* 6-atom Al cluster on a θ-TaN(0001) slab whose next N plane is replaced entirely by NH, lowest-energy 3D or upright configuration: PBEsol (remark: an idealized termination) shortest Al-Al distance within the cluster 2.51 Å, shortest distance to a surface N atom 1.92 Å, net Bader charge on the cluster 4.40 e, net Hirshfeld spin moment on the cluster 0.7 μB, adhesion energy against the free cluster frozen in this shape (positive if bound) 9.34 eV
* otherwise unpassivated GaN(10-10) surface, reaction NH3(g) + CH3* → NH2* + CH4(g) (exchange with a surface group; the molecule's H atom bonds to the surface group's C atom, and the rest of the molecule stays on the surface) at a surface Al atom next to N, adjacent N-H group, surface supercell of 1.32 nm²: rev-vdW-DF2//r²SCAN+rVV10 (remark: not checked against measurements) adsorption energy before reaction (negative if bound) -1.56 eV, reaction energy (from the separated reactants to the separated products) -0.91 eV, reaction energy (from the separated reactants to the adsorbed products, before desorption) -1.10 eV, desorption energy of the gaseous product 0.19 eV
* amorphous SiO2 surface with an OH density of 4.1 nm⁻², etch step (*O)2Si(OH)2 + HF(g) → (*O)2SiF(OH) + H2O(g) (HF replacing OH), starting geometry around one Si atom: Si-O bonds of 1.60, 1.63, 1.64 and 1.64 Å, in a cell of 1.45 nm²: transition-state theory on ωB97M-V//r²SCAN+rVV10 with a CCSD(T) cluster correction (remark: r2SCAN+rVV10 missed its lab check on barriers; one patch of a glass that a learned potential made; one site of one small amorphous model; the surface is metastable, as it has a lower form) log10 of the rate of crossing the barrier in s⁻¹ (from the gas at 1 Torr, per free site, 25 °C) -6.0, log10 of the rate of crossing the barrier in s⁻¹ (from the gas at 1 Torr, per free site, 250 °C) -2.5, log10 of the rate of crossing the barrier in s⁻¹ (from the gas at 1 Torr, per free site, 600 °C) -0.6, log10 of the rate constant of crossing the barrier in s⁻¹ (from the adsorbed state, 25 °C) -4.4, log10 of the rate constant of crossing the barrier in s⁻¹ (from the adsorbed state, 250 °C) 2.6, log10 of the rate constant of crossing the barrier in s⁻¹ (from the adsorbed state, 600 °C) 6.2
* WOI(ads) → WO(ads) + I(ads) on the W(110) surface: r²SCAN+rVV10//rev-vdW-DF2 (remark: the same calculation in rev-vdW-DF2 missed its lab check) activation barrier from the adsorbed reactant 0.27 eV
* amorphous InGaZnO4 quenched at 270 K/ps, O atom (bonded to 1 In, 1 Ga and 1 Zn; 2.74 Å from the defect) at an O vacancy holding one H (charge -1; as H on metal; the missing O was bonded to 2 In and 1 Ga; nearest metals In at 1.8 Å, Ga at 2.1 Å, In at 2.4 Å, In at 3.5 Å and Ga at 3.5 Å): HSE06 on r²SCAN geometries (remark: such values missed their lab check; a learned potential made the glass; it may ionize in a larger cell; metals trap two of the electrons, and in HSE06 such forms are almost never as stable as charge +1) quadrupole coupling C_Q of ¹⁷O 5.70 MHz
* zinc-blende SiGe [F-43m], vacancy of Ge next to a vacancy of Si, an ordered alloy, charge -3, spin 1/2, about C1 symmetry, nucleus: Si with 4 Ge at 2.41 to 2.45 Å, 5.57 Å from the atom with the most spin: PBEsol on HSE06 geometries (remark: sensitive to the k-mesh; rough, as it's sensitive to the k-mesh; the isotropic part lacks core polarization) isotropic ²⁹Si hyperfine coupling a -10.5 MHz, axial ²⁹Si hyperfine coupling b (A∥ = a + 2b) -2.15 MHz
* asymmetric Σ9[1-10](771)/(-5-57) tilt GB of an fcc Al bicrystal: PBEsol (remark: the same calculation in r2SCAN missed its lab check) grain boundary energy 0.510 J/m²
* isolated Mo adatom on 2 ML of pseudomorphic Co on Cu(100): transition-state theory on RPBE with PBEsol's prefactor (remark: not checked against measurements; functionals disagree on its spin; the added element's arrangement is assumed; the prefactor is assumed, and may be tenfold off) rate per path of exchange with a surface atom (25 °C) 110000 s⁻¹, rate per path of exchange with a surface atom (100 °C) 3e+06 s⁻¹, rate per path of exchange with a surface atom (250 °C) 1.3e+08 s⁻¹, rate per path of exchange with a surface atom (400 °C) 1.1e+09 s⁻¹
* amorphous HfO2 with 6.7 OH per nm², reaction O-H* + Hf(NMe2)4 → O-Hf(NMe2)3* + HNMe2 (Hf(NMe2)4 = tetrakis(dimethylamido)hafnium) at a full inhibitor layer of chlorotrimethylsilane (bound by SiMe3Cl + H* → SiC3H9* + HCl; 2.5 per nm²), 1.19 nm² cell: r²SCAN+rVV10 (remark: not checked against measurements; a surface atom is drawn up, over an unknown barrier; from a constrained structure, not a true saddle; one patch of a glass that a learned potential made; the true top may be higher) transition-state energy (relative to the separated reactants) 0.70 eV, activation barrier (from the adsorbed state) 1.61 eV, shift of the transition-state energy by the inhibitor (inhibited less uninhibited surface, each at its best site) 2.75 eV
* gas-phase reaction Co(MeCp)(cod) → Co(cod) + MeCp, cod: 1,5-cyclooctadiene: ωB97M-V//PBE0-D3(BJ) (remark: not checked against measurements; unsure, as CCSD(T) disagrees; spin-contaminated) bond dissociation enthalpy at 298 K 376.4 kJ/mol, Gibbs energy of reaction at 298 K and 1 bar 310 kJ/mol, Gibbs energy of reaction at 500 K and 1 bar 264 kJ/mol, Gibbs energy of reaction at 700 K and 1 bar 219 kJ/mol
* vitreous AlN, reaction Al-N + NH3 → Al-NH2 + H-N of one molecule with one Al-N bond, at one 1.86 Å bond picked for a low product, with the attacked Al bonded to 4 N, and the leaving N to 4 Al at angles of 94°, 101° and 139° to the bond: PBE0-D3(BJ) on r²SCAN+rVV10 geometries (remark: not checked against measurements; a learned potential made the glass; other bonds change too; the search is unsure in glasses with a metal; includes a lasting rearrangement of the glass) energy of the molecule beside the bond before it reacts (relative to the free gas and the empty glass) 0.28 eV
* gaseous SnCl3I⁺, doublet, cation of: trichloroiodotin: ωB97X-D3(BJ) shortest Sn-Cl distance (center to ligand) 2.241 Å, longest Sn-Cl distance (center to ligand) 2.253 Å, Sn-I distance 2.803 Å, smallest Cl-Sn-Cl angle 116 degrees, largest Cl-Sn-Cl angle 117 degrees, smallest Cl-Sn-I angle 93 degrees
* amorphous In-Zn-O with In:Zn = 1:5, O atom (bonded to 2 In and 2 Zn; 3.28 Å from the defect) at interstitial H (charge -1; as H on metal; nearest metals Zn at 1.6 Å, Zn at 1.7 Å, Zn at 2.7 Å, Zn at 2.8 Å and In at 2.8 Å): r²SCAN (remark: such values missed their lab check; a learned potential made the glass; usually not the lowest form at this charge) quadrupole coupling C_Q of ¹⁷O 1.79 MHz, field-gradient asymmetry η 0.22
* monoclinic ZrO2 [P21/c], Cl on O's site next to F on O's site, charge +2, on the O site with 3 Zr at 2.05 to 2.16 Å, atom: Cl with 5 Zr at 2.44 to 3.29 Å, 8 O at 2.64 to 3.03 Å and 1 F at 2.71 Å, part of the defect: r²SCAN ΔSCF (remark: such values missed their lab check, which had only other elements) core-level Cl 2p binding-energy shift (relative to Cl on O's site at charge +1) 0.19 eV, initial-state part of the Cl 2p shift (relative to Cl on O's site at charge +1) 0.17 eV, final-state (screening) part of the Cl 2p shift (relative to Cl on O's site at charge +1) 0.02 eV
* a-SiC:H (42 at.% H, Si40C44H60), reaction Si-CH3 + NH3 → Si-NH2 + CH4 of one molecule with one Si-CH3 bond, at one 1.87 Å bond picked for a low transition state, with the attacked Si bonded to 1 H and 3 C, and the leaving C to 3 H and 1 Si at angles of 107°, 112° and 114° to the bond: r²SCAN+rVV10 (remark: this method missed its lab check on reaction energies; the glass is a bond-switching model) reaction energy (from the free gas and the empty glass, with the by-product removed to the gas, negative if favourable) -0.63 eV
* the aqueous conversion of [Zn(C3H5NO2S)(H2O)2] (distorted trigonal bipyramidal, singlet, ligand bound by 1 amine N, 1 carboxyl O and 1 thiol S) to [Zn(C3H5NO2S)(H2O)3] (trigonal bipyramidal, singlet, ligand bound by 1 amine N and 1 thiol S), balanced by liquid water; ligand, in any protonation state: L-cysteinate: ωB97M-V/SMD//B3LYP-D4 with no outer waters (remark: not checked against measurements) standard Gibbs energy change at 25 °C 11.3 kJ/mol
* alpha-Si3N4 [P31c, #159], O substituting for N, 6c site, 3-fold coordinated by silicon, average site–Si distance 1.73 Å: G₀W₀@r²SCAN + r²SCAN relaxation energies (remark: the host's gap may be too narrow; not converged with the cell's size; not checked against measurements) transition level above valence band (+1/-1) 4.51 eV
* Ag [Fm-3m, #225], Cr substituting for Ag at the (111) coherent twin boundary: r²SCAN Bader charge of Cr (on the site nearest the fault plane) 0.74 e, distance from Cr to its nearest atom (on the site nearest the fault plane) 2.895 Å, Bader charge of Cr (far from the fault) 0.74 e, distance from Cr to its nearest atom (far from the fault) 2.896 Å, relaxation volume (far from the fault) -0.6 Å³
* substitutional In on one Al site 4.0 Å below the Al-terminated Al3Ti(110) surface: RPBE on rescaled rev-vdW-DF2 geometries (remark: the same calculation in rev-vdW-DF2 missed its lab check on pure metals; not fully relaxed) substitution energy (In taken from gaseous InH3 minus 3/2 H2, Al returned to solid Al) -0.74 eV
* a single Ru adatom on monolayer WS2: r²SCAN+rVV10 distance to the nearest S atom (at its lowest site) 2.26 Å, height above the clean surface's outermost atom (at its lowest site) 1.21 Å, Bader charge (at its lowest site) 0.38 e, magnitude of its Hirshfeld spin moment (at its lowest site) 1.39 μB
* (110) surface of molybdenum with a 2×1 superstructure of oxygen in threefold hollows at half-monolayer coverage, surface Mo atom (bonded to 2 O and 10 Mo, and to O of the adsorbate; 1.1 Å below the adsorbate-free surface's top heavy atom) beside intact adsorbed MeOH, adsorbed at an areal density of 0.89/nm²: r²SCAN on r²SCAN+rVV10 geometries Bader charge of Mo (ground state) 0.70 e, Bader charge of Mo (with the core hole, counting its charge) 0.24 e
* gas-phase dissociative electron attachment e⁻ + Ni(CO)2(py) → Ni(CO)(py)⁻ + CO, py: pyridine: r²SCAN-D4//ωB97X-D3(BJ) (remark: not checked against measurements; the double hybrid and the other functionals disagree) thermochemical threshold energy at 0 K 0.77 eV
* polar Pca2₁ phase of HfO2 with 6.25 cat.% Sm and compensating vacancies on 1.56% of O sites, cell and ions relaxed to zero stress, single Hf30Sm2O63 SQS cell, single-domain state, 1 along the long axis, 3 along P measured from the fluorite phase: r²SCAN+rVV10 (remark: not checked against measurements) elastic constant C11 380 GPa, elastic constant C22 389 GPa, elastic constant C33 383 GPa, elastic constant C23 127 GPa, elastic constant C13 116 GPa, elastic constant C12 149 GPa
* gaseous AsHI, name: hydridoiodoarsenic: ωB97M-V//ωB97X-D3(BJ) As 4p share of the orbital emptied by vertical ionization 77 %, I 5p share of the orbital emptied by vertical ionization 22 %, root-mean-square radius of the orbital emptied by vertical ionization 1.8 Å
* first transition state in the aqueous cleavage of the Si-H bond of Si(SiH3)3-H (a cluster model of silicon) by HF2⁻, 3 further explicit waters, etchant at 1 mol/L, associative path; at this point: Si-F forms and 2 H transfers: B3LYP-D4/C-PCM Si-H distance (bond to the leaving group) 1.487 Å, magnitude of the imaginary frequency 139 cm-1, Si-F distance (forming bond) 2.110 Å, angle between the forming bond and the bond to the leaving group 81 degrees
* monoclinic Ga2O3, Zn substituting for Ga, tetrahedral gallium position, defect charge -1: HSE06 distance from Zn to O (the 3 nearest O) 1.93 Å, stretching force constant between Zn and O (the 3 nearest O) 8.2 eV/Å², distance from Zn to O (the 4th nearest O) 1.97 Å, stretching force constant between Zn and O (the 4th nearest O) 5.9 eV/Å²
* gas-phase reaction Hf(CH3)2Cp2 + Si(OH)(CH3)(OSiH3)2 → Hf(OSi(CH3)(OSiH3)2)(CH3)Cp2 + CH4, second reactant: a molecular model of a silanol beside a methyl; surface modeled: a low-k organosilicate: ωB97X-D3(BJ) activation entropy at 298 K and 1 bar (from separated reactants, singlet path) -238.7 J/(mol K), zero-point contribution to the activation enthalpy (from separated reactants, singlet path) 5.5 kJ/mol
* interstitial oxygen in amorphous gallium zinc oxide (Ga:Zn = 1:1), site with a peroxo group for q = 0, binding Ga (1.91 Å) and Zn (2.00 Å) through one O, Ga (1.89 Å) and Zn (2.32 Å) through the other: r²SCAN (remark: a learned potential made the glass; not checked against measurements, and a related check on crystals missed; the RPA puts such levels lower in energy; one site in one model) transition level below conduction band (0/-2) 1.25 eV
* formation of [Sn(C2H8NO)(OH)(H2O)3]²⁺ from [Sn(H2O)5]²⁺ and C2H7NO in aqueous solution with release of H2O, ligand, in any protonation state: ethanolamine: DLPNO-CCSD(T)/CBS//B3LYP-D4 plus ωB97M-V/SMD solvation with no outer waters (remark: the same calculation in ωB97M-V/SMD missed its lab check; the method's mean absolute error on like measurements is 9.5 log units) log10 of the binding constant at 25 °C 8.6
* gas-phase reaction Hf(MeCp)2Me(OMe) → Hf(MeCp)2HMe + HCHO: PBE0-D3(BJ) (remark: not checked against measurements; the saddle lies below the separated products) activation enthalpy at 298 K (one step) 233.4 kJ/mol, activation entropy at 298 K and 1 bar (one step) -21 J/(mol K)
* cleavage of fluorine from surface-bound AlH3F, with AlH3 and F both staying adsorbed, on RuAl(100) terminated by aluminum: r²SCAN+rVV10//rev-vdW-DF2 (remark: the same calculation in rev-vdW-DF2 missed its lab check) activation barrier from the adsorbed reactant 1.04 eV
* an isolated pair of neutral Ca and Hg atoms, lowest electronic state found, relative to the separate atoms: scalar-relativistic LDA (remark: not checked against measurements) interaction energy (2.2 Å apart) 2.167 eV, interaction energy (2.4 Å apart) 0.920 eV, interaction energy (2.6 Å apart) 0.258 eV, interaction energy (2.8 Å apart) -0.077 eV, interaction energy (3 Å apart) -0.230 eV, interaction energy (3.25 Å apart) -0.289 eV